rev-vdW-DF2 gives the band of the rock of CH3 bonded to C (mixed with the C-O stretch of O bonded to Al and C; the 2nd highest in wavenumber of 3 such; one mode per cell) at the reacting site after the step O-SiMe3* + AlMe2(OiPr) → O-AlMe(OiPr)* + SiMe4 (earlier: SiMe3(NMe2) binds at O-H and loses NMe2 as HNMe2) on α-cristobalite SiO$_2$(101) surface with 4.9 single silanol groups per nm² (1.6 nm² surface cell) (remark: such values missed their lab check in r2SCAN+rVV10; the product may have lower forms) a harmonic frequency of 1107 cm^-1.